Simulation summary

O at the Σ19 (116)[1-10] symmetric tilt grain boundary in bcc Mo, interstitial, 3.27 solute atoms per nm² | r²SCAN | nearest-neighbor O-Mo distance (shortest): 2.02 Å | Bader charge on the oxygen solute: -1.22 e | GB expansion along the plane normal, referenced to the clean GB: 0.24 Å